An O atom (bonded to 2 Ga and 1 Zn; 3.11 Å from the defect) at interstitial H (charge -1; as H on metal; nearest metals Zn at 1.7 Å, Ga at 1.7 Å, Zn at 3.1 Å, Ga at 3.2 Å and Zn at 3.2 Å) in amorphous GaZnO_x (Ga/Zn = 5/1) was studied in r²SCAN (remark: not checked against measurements; a learned potential made the glass; usually not the lowest form at this charge; includes a lasting rearrangement of the glass; without the cell's charged background, about 0.2 eV higher per unit of positive charge; with the core hole its sign may differ), where its initial-state O 1s binding-energy shift (relative to its element's mean in the defect-free film) equals -0.24 eV and its initial-state O 1s binding-energy shift (relative to the same atom without the defect) equals -0.10 eV.
Within r²SCAN, an O atom (bonded to 2 In and 2 Ga; to 1 In and 2 Ga without the defect; 2.74 Å from the defect) at an O vacancy (charge 0; the missing O was bonded to 1 In and 2 Ga; nearest metals Ga at 1.6 Å, Ga at 1.7 Å, In at 2.0 Å, Ga at 3.0 Å and Ga at 3.3 Å) in amorphous multicomponent oxide with In, Ga and Zn cations in a mole ratio of 1:4:1 (remark: not checked against measurements; a learned potential made the glass; with the core hole its sign may differ) is found to have an initial-state O 1s binding-energy shift (relative to its element's mean in the defect-free film) of -0.05 eV and an initial-state O 1s binding-energy shift (relative to the same atom without the defect) of 0.11 eV.